Computed values

cubic Al (space group Fm-3m, cubic), free-standing [110] NW (diameter 2.66 nm), 99-atom repeat unit | PBEsol on rescaled r²SCAN geometries (remark: not checked against measurements) | energy ΔE above the bulk crystalline phase (T = 0 K): 0.165 eV per atom | excess energy per unit nominal surface area at 0 K: 1.09 J/m2